DFT-r2SCAN run on alluaudite-type NaCdIn₂P₃O₁₂ finished: electron effective mass = 0.45 m0
r2SCAN+rVV10 run on C₁₂H₉N₃O₂S (#2) finished: electron effective mass = 4.30 m0
r2SCAN+rVV10 run on NiLaBaS₃ (#63) finished: electron effective mass = 2.40 m0
r2SCAN+rVV10 run on ScCuCaTe₃ (#62) finished: electron effective mass = 0.68 m0
r2SCAN+rVV10 run on AgLa₅Te₈ (#82) finished: electron effective mass = 0.68 m0
r2SCAN+U run on MnAgF₄ (#109) finished: electron effective mass = 3.30 m0
r2SCAN+rVV10 run on GdCsTeS (#187) finished: electron effective mass = 0.60 m0
DFT-r2SCAN run on SmGdO2S (P3m1) finished: electron effective mass = 0.84 m0
DFT-r2SCAN run on potassium strontium vanadate (#62) finished: electron effective mass = 14.00 m0
r2SCAN+U run on MnBiF₅ (#15) finished: electron effective mass = 1.10 m0
r2SCAN+rVV10 run on InTmPbBr₆ (#163) finished: electron effective mass = 1.10 m0
DFT-r2SCAN run on PuCa₃Na₂O₆ (#12) finished: electron effective mass = 22.00 m0
r2SCAN+U run on HfMnSb₂O₈ (#65) finished: electron effective mass = 0.38 m0
r2SCAN+rVV10 run on AlCs₂BSe₄ (#5) finished: electron effective mass = 0.87 m0
r2SCAN+rVV10 run on TiK₂OSe₂ (#12) finished: electron effective mass = 8.90 m0
r2SCAN+rVV10 run on Rb2SrUS4 (P2/m) finished: electron effective mass = 2.80 m0